Calculated properties

- SrGeSe2 (space group Pmc21), negative charge carriers (e⁻): HSE06 + spin-orbit coupling S (900 K, doping 1e+18 cm⁻³) -503 μV/K, S (900 K, doping 1e+19 cm⁻³) -311 μV/K, S (900 K, doping 1e+20 cm⁻³) -139 μV/K
- AgMnF4 (space group P21/c): r2SCAN+U ΔHf -2.28 eV atom⁻¹
- Cs3Ho2Br9 (space group R-3c): r2SCAN+rVV10 (remark: without LO-TO splitting) top zone-centre optical mode 199 cm-1
- LiMg(NH3)2(BH4)3 (space group P63/m), electrons: HSE06 + spin-orbit coupling S (300 K, doping 1e+18 cm⁻³) -468 μV/K, S (300 K, doping 1e+19 cm⁻³) -273 μV/K, S (300 K, doping 1e+20 cm⁻³) -110 μV/K, S (300 K, doping 1e+21 cm⁻³) -54 μV/K
- LaGaSe2 (space group Cm): DFT-r2SCAN powder SHG coefficient 37.0 pm/V, maximum second-order NLO coefficient d for co-polarized fundamental and SH waves 54.5 pm/V, Miller coefficient 0.032 pm/V
- LiYS2 (space group R-3m): DFT-r2SCAN electronic dielectric constant 5.30, ε0 − ε∞ 13.1, n 2.30, birefringence 0.195, reflectivity below the band gap 0.155, αe 11.5 Å³ per formula unit
- HgC12N6H8Br2 (space group P-1): r2SCAN and r2SCAN+rVV10 static dielectric constant ε0 5.1
- Sr3GaRhO6 (space group R-3c): DFT-r2SCAN one-dimensional r.m.s. amplitude of vibration of strontium atoms at 298 K 0.075 angstrom, one-dimensional r.m.s. amplitude of vibration of gallium atoms at 298 K 0.068 angstrom, one-dimensional r.m.s. amplitude of vibration of rhodium atoms at 298 K 0.055 angstrom, one-dimensional r.m.s. amplitude of vibration of oxygen atoms at 298 K 0.087 angstrom